We ran DFT (LDA) on Ir3Te8 (R-3) (remark: doubtful: it includes the strain energy of another functional's geometry) and found that its formation energy from the elements is -0.23 eV atom⁻¹.

When trigonal AlSiP (P3m1, No. 156) (-4.5% uniaxial strain along [0001], other dimensions held) is calculated with GW (G0W0 from r2SCAN), the computed band gap is 1.48 eV.

We ran DFT-HSE06 on monoclinic LuFCl2 (C2/c, No. 15) (at 4 GPa) and found that its computed band gap is 6.42 eV.

We ran DFT-HSE06 on monoclinic Cd3Zn3Te5Se (Cm, No. 8) and found that its me* is 0.41 m_e.

When rhombohedral Sn4P5N3 (R3, No. 146) is calculated with DFT (LDA) (remark: doubtful: it includes the strain energy of another functional's geometry), the ΔH_mix relative to SnN2 (Pa-3) and SnP2 (Pa-3) is 69.39 meV atom⁻¹.

When rhombohedral LaPdAs2 (R-3m, No. 166) is calculated with TM, the formation energy from the elements is -0.88 eV atom⁻¹.

When TiMoGe2Si2 (C2) is calculated with DFT-HSE06, the volume per atom is 14.5 A^3/atom.

When cubic YZrF6 (Fm-3m, No. 225) (+1% uniaxial strain along [110]) is calculated with r2SCAN+rVV10, the volume per atom is 19.5 A^3/atom.

When cubic Sc3AlPb (Pm-3m, No. 221) is calculated with DFT-PBEsol, the crystal density is 4.739 g/cm^3, the ⟨dNN⟩ is 2.738 Å, the lattice parameter a is 5.057 Å and the average nearest-neighbor distance at the 6-coordinate Al site is 2.528 Å.

We ran r2SCAN+SOC on NbZr2C (Cmcm) and found that its volume per atom is 16.8 A^3/atom.

We ran HISS on orthorhombic Nb5Cr (Cmmm, No. 65) and found that its computed band gap is 0.00 eV.

We ran DFT-r2SCAN on trigonal Nb4Ta3Mo2 (P-3m1, No. 164) and found that its ab-plane electron-phonon resistivity at 300 K is 19.09 uOhm cm, its phonon-limited resistivity along the c axis at 300 K is 21.57 uOhm cm, its electron-phonon coupling strength λ is 0.791 and its electron mean free path λ (300 K) is 3.813 nm.

When SrInSnH (P3m1) is calculated with DFT-PBEsol, the c13 is 20.10 GPa, the c33 is 46.01 GPa, the c44 is 28.58 GPa, the polycrystalline Poisson's ratio ν (Hill average) is 0.220, the isotropic aggregate VP is 3.683 km/s and the polycrystalline shear wave velocity is 2.206 km/s.

We ran rev-vdW-DF2 on monoclinic Ag2CdSiS3Te (Cm, No. 8) (remark: doubtful: it includes the strain energy of another functional's geometry) and found that its formation energy from the elements is -0.40 eV atom⁻¹.

When Ba3CaMg2 (P4/mmm) is calculated with DFT-PBEsol, the lattice parameter a is 4.252 Å, the c-axis length is 14.22 Å, the crystal density is 3.233 g/cm^3, the ⟨dNN⟩ is 3.757 Å and the avg. distance from Ba to its 8 NNs is 3.836 Å.

When InAl3N3As (Pm) is calculated with PET-OMAD-S (machine-learned potential), the volume per atom is 14.1 A^3/atom.

When monoclinic Hf2TiO6 (C2/m, No. 12) is calculated with BLYP, the computed band gap is 2.97 eV.

When trigonal RhPt2Ga2 (P-3m1, No. 164) is calculated with DFT (LDA), the near-Fermi-level density of states (DOS, window half-width ≈ 0.2 eV) is 0.206 states/eV per atom, the Voigt–Reuss–Hill shear modulus is 64.69 GPa, the VRH Young's modulus is 174.7 GPa, the c11 is 287.2 GPa, the c12 is 151.4 GPa and the c13 is 147.3 GPa.

We ran DFT-r2SCAN on hexagonal Ta3Ru2In3 (P-62m, No. 189) (remark: doubtful) and found that its ab-plane electron-phonon resistivity at 300 K is 376.4 uOhm cm, its phonon-limited resistivity along the c axis at 300 K is 185.5 uOhm cm, its electron-phonon coupling strength λ is 0.840 and its electron mean free path λ (300 K) is 2.095 nm.

When tetragonal RhPd3Zn4 (P4/mmm, No. 123) is calculated with DFT-r2SCAN, the volume per atom is 13.7 A^3/atom.

We ran DFT-r2SCAN on Ca2Al3GaTe8 (Pm) (remark: without LO-TO splitting) and found that its highest phonon wavenumber at q = 0 (without LO–TO splitting) is 357 cm-1.

We ran DFT-PBEsol on Y2SiS (P4/mmm) (on the lattice of Y2SiSe) and found that its lowest zone-center optical phonon frequency (negative if imaginary) is 105.3 cm-1.

When orthorhombic CaLaGa4 (Imm2, No. 44) is calculated with vdW-DF2, the near-Fermi-level density of states (DOS, window half-width ≈ 0.2 eV) is 0.527 states/eV per atom.

We ran r2SCAN+SOC on tetragonal BaSr3Ni4Si4 (I4mm, No. 107) and found that its volume per atom is 24.5 A^3/atom.